{"compound": "SrNiAl2", "space_group": "R3m", "system": "Ag substituting for Ni, 7.69% Ag", "method": "r2SCAN", "lattice constant a [Å]": 4.262, "lattice constant c [Å]": 17.08, "mean distance from the doped site to its 6 nearest neighbours [Å]": 2.639, "change in volume per atom [%]": 0.982}
{"compound": "InNZr3", "space_group": "Cmcm, no. 63", "system": "P_N, 1 of 6 replaced", "method": "r2SCAN", "lattice constant a [Å]": 3.451, "lattice constant b [Å]": 11.88, "lattice constant c [Å]": 9.296, "mean distance from the doped site to its 6 nearest neighbours [Å]": 2.495, "change in volume per atom [%]": 2.783}
{"compound": "AsP", "space_group": "P3m1, no. 156", "method": "rVV10", "lattice constant a [Å]": 3.519, "lattice constant c [Å]": 4.391}
{"compound": "AgIrNi2O6", "space_group": "R3, no. 146", "system": "Co_Ni (3-fold site), 25% Co substitution", "method": "r2SCAN", "remark": "doubtful", "lattice constant a [Å]": 5.143, "lattice constant c [Å]": 13.93, "mean distance from the doped site to its 3 nearest neighbours [Å]": 1.954, "change in volume per atom [%]": 0.205}
{"compound": "AuGaZr", "space_group": "P6_3mc, no. 186", "method": "r2SCAN", "lattice constant a [Å]": 4.380, "lattice constant c [Å]": 6.708, "density [g/cm³]": 10.66, "mean distance to the nearest neighbour [Å]": 2.676, "shortest distance between two atoms [Å]": 2.598}
{"compound": "SnPt3S4Se4", "space_group": "P-3m1", "system": "Te substituting for S (site 1 of 2), 1 in 16", "method": "r²SCAN+D3(BJ)", "lattice constant a [Å]": 3.671, "lattice constant c [Å]": 21.83, "mean distance from the doped site to its 3 nearest neighbours [Å]": 2.631, "change in volume per atom [%]": 1.670}
{"compound": "zircon-type gadolinium vanadate", "system": "Hf_Gd, 1 of 6 replaced", "method": "PBEsol", "lattice constant a [Å]": 7.111, "lattice constant c [Å]": 6.256, "mean distance from the doped site to its 8 nearest neighbours [Å]": 2.236, "change in volume per atom [%]": -2.683}
{"compound": "BeHg4Se5", "space_group": "I-4, no. 82", "system": "P_Se (next to 4 Hg), 5% P substitution", "method": "r2SCAN", "lattice constant a [Å]": 9.376, "lattice constant c [Å]": 5.968, "mean distance from the doped site to its 4 nearest neighbours [Å]": 2.448, "change in volume per atom [%]": -0.725}
{"compound": "AgScSn", "space_group": "P6_3mc, no. 186", "system": "Cd_Sn, 1 of 12 replaced", "method": "r2SCAN", "lattice constant a [Å]": 4.583, "lattice constant c [Å]": 7.086, "mean distance from the doped site to its 10 nearest neighbours [Å]": 2.989, "change in volume per atom [%]": -0.096}
{"compound": "L12 titanium trialuminide", "space_group": "Pm-3m, no. 221", "system": "Ni_Al, 1 of 24 replaced", "method": "r2SCAN", "lattice constant a [Å]": 3.937, "mean distance from the doped site to its 12 nearest neighbours [Å]": 2.730, "change in volume per atom [%]": -1.426}
{"compound": "In7Y", "space_group": "Fm-3m, no. 225", "system": "Cd_In (next to 10 In and 2 Y), 1 of 28 replaced", "method": "r2SCAN", "lattice constant a [Å]": 9.352, "mean distance from the doped site to its 12 nearest neighbours [Å]": 3.288, "change in volume per atom [%]": -0.479}
{"compound": "HfFePtAl", "space_group": "F-43m", "system": "In substituting for Al, 1 in 8", "method": "r2SCAN", "lattice constant a [Å]": 6.265, "mean distance from the doped site to its 8 nearest neighbours [Å]": 2.779, "change in volume per atom [%]": 1.313}
{"compound": "Cd6Te7Zn", "space_group": "R3m, no. 160", "method": "PBEsol", "lattice constant a [Å]": 4.543, "lattice constant c [Å]": 78.13}
{"compound": "Mg3Si2Y3Zn", "space_group": "P-62m, no. 189", "method": "PBEsol", "lattice constant a [Å]": 7.110, "lattice constant c [Å]": 4.311, "density [g/cm³]": 4.057, "mean distance to the nearest neighbour [Å]": 2.827, "mean distance from Y to its 15 nearest neighbours [Å]": 3.320}
{"compound": "AlAs4Ga4Sb", "space_group": "R3m, no. 160", "system": "Zn_Al, 1 of 4 replaced", "method": "r2SCAN", "lattice constant a [Å]": 4.063, "lattice constant c [Å]": 50.11, "mean distance from the doped site to its 4 nearest neighbours [Å]": 2.452, "change in volume per atom [%]": -0.349}
{"compound": "CN4NbZr4", "space_group": "R-3m, no. 166", "method": "r2SCAN", "lattice constant a [Å]": 3.245, "lattice constant c [Å]": 39.43}
{"compound": "Al5IrNi2Rh2", "space_group": "R3m, no. 160", "system": "Si_Al (next to 1 Ir, 1 Ni and 6 Rh), 5% Si substitution", "method": "r2SCAN", "lattice constant a [Å]": 4.155, "lattice constant c [Å]": 25.52, "mean distance from the doped site to its 8 nearest neighbours [Å]": 2.494, "change in volume per atom [%]": -0.328}
{"compound": "α-Ga4GeO8", "system": "Pb_Ga (6-fold site), 1 of 8 replaced", "method": "r2SCAN", "lattice constant a [Å]": 12.56, "lattice constant b [Å]": 3.068, "lattice constant c [Å]": 9.585, "mean distance from the doped site to its 6 nearest neighbours [Å]": 2.257, "change in volume per atom [%]": 6.550}
{"compound": "PtS5SeSn2", "system": "2D slab", "method": "HSE06", "lattice constant a [Å]": 3.650, "lattice constant b [Å]": 18.84, "height between the outermost atoms [Å]": 2.952}
{"compound": "tungsten diarsenide (WAs2)", "space_group": "C2/m, no. 12", "system": "Pt_W, 1 of 12 replaced", "method": "r2SCAN", "lattice constant a [Å]": 9.065, "lattice constant b [Å]": 3.438, "lattice constant c [Å]": 7.651, "mean distance from the doped site to its 11 nearest neighbours [Å]": 2.909, "change in volume per atom [%]": 1.347}
{"compound": "Ca3MgO4", "space_group": "Pmmm, no. 47", "method": "r2SCAN", "lattice constant a [Å]": 3.284, "lattice constant b [Å]": 4.700, "lattice constant c [Å]": 6.607}
{"compound": "AuGa2RhSr", "space_group": "Cmme, no. 67", "system": "Co_Rh, 1 of 6 replaced", "method": "r2SCAN", "lattice constant a [Å]": 6.185, "lattice constant b [Å]": 6.201, "lattice constant c [Å]": 10.44, "mean distance from the doped site to its 4 nearest neighbours [Å]": 2.400, "change in volume per atom [%]": -0.632}
{"compound": "AuNi3", "space_group": "I4/mmm, no. 139", "system": "Li_Ni (site 1 of 2), 6.67% Li substitution", "method": "PBEsol", "lattice constant a [Å]": 3.635, "lattice constant c [Å]": 7.310, "mean distance from the doped site to its 12 nearest neighbours [Å]": 2.591, "change in volume per atom [%]": 0.071}
{"compound": "MnTiW2", "space_group": "P4/nmm, no. 129", "method": "r2SCAN", "lattice constant a [Å]": 4.344, "lattice constant c [Å]": 6.181}